We ran HSE06 on r2SCAN geometries on an O atom (neighbours Ga at 1.85 Å (which has 3 O), Zn at 1.93 Å (4 O), In at 2.09 Å (6 O); 3.51 Å from the defect) at an O vacancy (charge +1; the missing O was bonded to 1 In, 1 Ga and 1 Zn; nearest metals Zn at 1.9 Å, Ga at 2.0 Å, In at 2.6 Å, Ga at 2.6 Å and In at 2.9 Å) in amorphous InGaZnO4 (a-InGaZnO4) (remark: not checked against measurements; a learned potential made the glass; it may ionize in a larger cell; this form is never the stable one in HSE06) and found that its isotropic ¹⁷O hyperfine coupling is -23.6 MHz, its principal ¹⁷O hyperfine value (smallest in size) is -12.0 MHz, its principal ¹⁷O hyperfine value (middle in size) is -12.5 MHz and its principal ¹⁷O hyperfine value (largest in size) is -46.4 MHz.